formula, space group, case, functional, remark, result, experiment
one Ta atom on a free-standing 1H-WS2 sheet with an O impurity on one S site of the upper surface, -, -, rev-vdW-DF2 on r²SCAN+rVV10 geometries, the same calculation in r2SCAN+rVV10 missed its lab check, "energy at the top of the pass-through barrier, relative to the atom far from the sheet -0.57 eV; energy change from an adatom on the pristine sheet to the transition state for crossing the sheet 1.67 eV", -
"monoclinic (P21/c) HfO2 with Gd on 12.5% of the cation sites, Ge on 6.25% of the cation sites and compensating vacancies on 3.12% of the O sites", -, "stress-free, one quasi-random Hf26Gd4Ge2O62 cell", r²SCAN+rVV10, a more distorted form of the stress-free monoclinic phase is lower, average QTAIM atomic charge of Gd 2.20 e; average QTAIM atomic charge of Hf 2.71 e; average QTAIM atomic charge of Ge 2.55 e; average QTAIM atomic charge of O -1.36 e, -
"methyl-terminated amorphous SiO2 with residual OH (2.8 Si-CH3 and 1.4 OH per nm²), a model of SiOCH", -, "methanesulfonic acid adsorbed, 1.45 nm² surface unit cell", r²SCAN+rVV10, one patch of a glass that a learned potential made; the slab may have a lower form, shortest distance from the molecule's O to the surface's H 1.79 Å; shortest distance from the molecule's H to the surface's O 1.86 Å; q_Bader of the adsorbed molecule -0.01 e, -
[CeF2(OH)(H2O)2] (solvent: water), -, "distorted trigonal bipyramidal, doublet", B3LYP-D4/C-PCM with no outer waters, -, largest harmonic wavenumber 3840 cm-1, -
indium gallium zinc oxide, No. 10, "O interstitial, Ga and Zn ordered in rows, charge -1, spin 1/2, about Cs symmetry, nucleus: Ga with 5 O at 1.90 to 1.94 Å, 1.92 Å from the atom with the most spin", r²SCAN on HSE06 geometries, this charge is never the stable one; the state is in doubt, ⁶⁹Ga quadrupole coupling constant 15.8 MHz; Voronoi spin population of the atom -0.002 electrons, -
gaseous SeMe(SH), -, name: methyl(sulfanyl)selenium, B2GP-PLYP-D3(BJ)//ωB97X-D3(BJ), not checked against measurements, vertical ionization energy 8.85 eV; adiabatic ionization energy (AIE) 8.19 eV; EA_adiab 0.65 eV; anion vertical detachment energy 1.89 eV, -
a bilayer of WSSe (Se-W-S from the bottom) on MoSSe (S-Mo-Se from the bottom) sliding from AbA BaB to AbA CbC stacking, -, "sites lettered from the bottom, anions in capitals, strained to a common lattice", r²SCAN+rVV10, not checked against measurements, switchable vertical polarization in 2D (half the absolute difference in areal dipole density between the two states) 0.015 pC/m; Eb per unit area between layers stacked AbA BaB 22.02 meV/Å²; sliding energy barrier from AbA BaB stacking 26.93 meV per unit cell; interlayer slip barrier per unit area from the AbA BaB-stacked structure 2.969 meV/Å²; activation barrier Ea along the sliding path from AbA CbC stacking 2.22 meV per unit cell; peak interlayer shear stress on sliding from AbA BaB stacking 603 MPa, -
gaseous HfF2(OH)2, -, name: difluorodihydroxohafnium, CCSD(T)//ωB97X-D3(BJ), not checked against measurements; the ion is at best metastable; a dipole-bound anion wouldn't show in this basis, EA_adiab -0.21 eV, -
one Cr atom on a substrate-free InSe single layer with an isolated Se vacancy in the uppermost Se plane, -, -, HSE06+rVV10 on r²SCAN+rVV10 geometries, the same calculation in r2SCAN+rVV10 missed its lab check, "E_sheet + E_free atom − E_sheet+atom at the most stable site 2.18 eV; energy at the top of the pass-through barrier, relative to the atom far from the sheet -1.15 eV; energy relative to an adatom on the pristine sheet at its deepest site -0.92 eV; energy change from an adatom on the pristine sheet to the transition state for crossing the sheet 0.10 eV", -
4H-SiC, P63mc, "Cr on Si's site, on the quasi-cubic site of Si, net spin 2 μB at charge 0 and 3 μB at charge -1", DD-r²SCAN, -, transition level ε(0/-1) measured from the VBM 2.50 eV; transition level ε(0/-1) measured down from the CBM 1.00 eV, "SiC (4H, P63mc): defect level below the conduction band 0.18 eV (for Cr, acceptor, cubic site, DLTS and radiotracer)"
"Si(111), with one H on each top Si atom, then modified (added HCl: 2.6 per nm²)", -, "recoil ejection of Cl from the surface, kick along the outward normal to the Cl atom, which has 1 Cl-Si bond to the surface and is outermost, 1.15 nm² cell at 0 K, one trajectory after a recoil of 3.997 eV", r²SCAN molecular dynamics, -, atomic-sphere-projected spin magnetic moment of the chlorine at 281.07 fs into the trajectory 0.10 μB, -
Mo(CH2CHCH2)(CO)2(ads) → Mo(CH2CHCH2)(CO)(ads) + CO(ads) on Mo(110), -, -, harmonic transition-state theory on optB88-vdW//rev-vdW-DF2, the same calculation in rev-vdW-DF2 missed its lab check on barriers, "log10 k_fwd (s⁻¹) at 200 °C 11.1; log10 k_fwd (s⁻¹) at 300 °C 11.6; log10 k_fwd (s⁻¹) at 400 °C 11.9; lg(k_rev/s⁻¹) at 300 °C, site-normalised, unit coverages 10.8", -
gaseous ZnEt2, -, name: diethylzinc (DEZ), ωB97M-V//ωB97X-D3(BJ), -, change in cation energy upon geometry optimization from the neutral structure -0.44 eV, -
clean Cu2O(111) surface, -, "reaction Cu* + SiF4(g) → [1 Si in Cu's place, with 3 F adsorbed]* + CuF(g) at a top Cu atom (originally bonded to 1 O), surface unit cell of 1.24 nm²", rev-vdW-DF2//r²SCAN+rVV10, not checked against measurements; a state may be metastable; another spin state is close in energy; its electronic state is in doubt; the new atom lies far from the old one's site, reaction energy for the conversion step 2.45 eV, -
SiCl2I2 adsorbed on Si-terminated PtSi(011) (axes b < a < c), -, -, detailed balance with unit sticking on rev-vdW-DF2, "this method missed its lab check on binding energies; a pose with a barely broken bond is lower; some starts fell apart, so it may be short-lived", common logarithm of the desorption rate coefficient k_des in s⁻¹ at 200 °C 11.7; common logarithm of the desorption rate coefficient k_des in s⁻¹ at 300 °C 12.5; common logarithm of the desorption rate coefficient k_des in s⁻¹ at 400 °C 13.1, -
monoclinic hafnium dioxide, -, "Re dopant on a Hf site, N↑ − N↓ equivalent to 1 μB at q = -2 and 0 μB at q = -3, higher-lying local minimum at q = -2", HSE06, one charge is never the lowest (negative U), transition level ε(-2/-3) measured from the VBM 4.86 eV; transition level ε(-2/-3) measured down from the CBM 0.86 eV, -